DD-PBE0 on HSE06 geometries gives an As_Si center in β-Si3N4 (charge -2, spin 1/2, about C1 symmetry, nucleus: N with 2 Si at 1.64 Å, 2.46 Å from the atom with the most spin) (remark: this charge is never the stable one) an isotropic ¹⁴N hfcc of 43.6 MHz, a ¹⁴N anisotropic hyperfine constant b (A∥ = a + 2b) of 5.92 MHz, a C_Q(¹⁴N) of -1.49 MHz and a Voronoi atomic spin population ρ of 0.132 electrons.
HSE06 hybrid DFT predicts that the B_Ga-N_i complex in wurtzite GaN (space group P6_3mc) (charge +1, spin 1, about Cs symmetry, nucleus: N with 1 N at 1.27 Å and 2 Ga at 1.96 Å, part of the defect, 1.27 Å from the atom with the most spin) has an isotropic ¹⁴N hfcc of 11.6 MHz, a ¹⁴N anisotropic hyperfine constant b (A∥ = a + 2b) of 12.6 MHz, a C_Q(¹⁴N) of 0.97 MHz, an EFG asymmetry parameter η of 0.69, a Voronoi atomic spin population ρ of 0.759 electrons and an atomic s spin population ρ_s (PAW sphere) of 0.017 electrons.
HSE06 hybrid DFT predicts that a N_O center in rutile GeO2 (charge +2, spin 1/2, about C1 symmetry, nucleus: N with 1 O at 1.41 Å and 2 Ge at 1.86 to 2.04 Å, part of the defect and with the most spin) (remark: this charge is never the stable one) has an isotropic ¹⁴N hfcc of 45.5 MHz, a ¹⁴N anisotropic hyperfine constant b (A∥ = a + 2b) of 42.6 MHz, a C_Q(¹⁴N) of -5.14 MHz, an EFG asymmetry parameter η of 0.89, a Voronoi atomic spin population ρ of 0.789 electrons and an atomic s spin population ρ_s (PAW sphere) of 0.026 electrons.
HSE06 hybrid DFT predicts that a N_Al center in 2H-AlN (charge +1, spin 1/2, about Cs symmetry, nucleus: N with 3 N at 1.44 to 1.45 Å, part of the defect and with the most spin) has an isotropic ¹⁴N hfcc of 98.7 MHz, a ¹⁴N anisotropic hyperfine constant b (A∥ = a + 2b) of 34.5 MHz, a C_Q(¹⁴N) of -4.60 MHz, an EFG asymmetry parameter η of 0.02, a Voronoi atomic spin population ρ of 0.544 electrons and an atomic s spin population ρ_s (PAW sphere) of 0.039 electrons.
r2SCAN on HSE06 geometries gives a N_O center in bixbyite In2O3 (space group Ia-3) (charge +3, spin 1, about C1 symmetry, nucleus: N with 1 O at 1.26 Å and 1 In at 2.32 Å, part of the defect and with the most spin) (remark: in a test radical the isotropic part was over 25% off the all-electron value) an isotropic ¹⁴N hfcc of 35.9 MHz and a ¹⁴N anisotropic hyperfine constant b (A∥ = a + 2b) of -17.3 MHz.
PBEsol on HSE06 geometries gives the N_C-V_Si complex in 4H-SiC (4H polytype, charge -1, spin 1, on the hexagonal site of C and the quasi-cubic site of Si, about Cs symmetry, nucleus: N with 3 Si at 1.76 to 1.77 Å, part of the defect, 3.46 Å from the atom with the most spin) an isotropic ¹⁴N hfcc of -0.51 MHz, a ¹⁴N anisotropic hyperfine constant b (A∥ = a + 2b) of -0.02 MHz, a C_Q(¹⁴N) of -2.47 MHz and a Voronoi atomic spin population ρ of 0.004 electrons.
PBEsol on HSE06 geometries gives a Zn_Si center in sinoite (Si2N2O) (charge +1, spin 3/2, about C1 symmetry, nucleus: N with 2 Si at 1.74 to 1.75 Å and 1 Zn at 1.92 Å, 3.02 Å from the atom with the most spin) (remark: not fully relaxed) an isotropic ¹⁴N hfcc of 4.86 MHz, a ¹⁴N anisotropic hyperfine constant b (A∥ = a + 2b) of 8.46 MHz, a C_Q(¹⁴N) of 2.74 MHz and a Voronoi atomic spin population ρ of 0.565 electrons.
PBEsol on HSE06 geometries predicts that the H_i-H_i complex in hexagonal BN (at the measured lattice, charge -1, spin 1/2, about C2h symmetry, nucleus: N with 3 B at 1.44 to 1.46 Å, 3.15 Å from the atom with the most spin, mean of 4 alike) (remark: this charge is never the stable one) has an isotropic ¹⁴N hfcc of -0.03 MHz, a ¹⁴N anisotropic hyperfine constant b (A∥ = a + 2b) of 0.31 MHz, a C_Q(¹⁴N) of 0.13 MHz and a Voronoi atomic spin population ρ of 0.005 electrons.
DD-PBE0 on HSE06 geometries gives the Ga_Si-N_O complex in α-quartz SiO2 (space group P3_221) (charge 0, spin 1, about C1 symmetry, nucleus: N with 1 Si at 1.77 Å and 1 Ga at 2.00 Å, part of the defect and with the most spin) an isotropic ¹⁴N hfcc of 29.5 MHz, a ¹⁴N anisotropic hyperfine constant b (A∥ = a + 2b) of -22.4 MHz, a C_Q(¹⁴N) of -5.15 MHz and a Voronoi atomic spin population ρ of 1.860 electrons.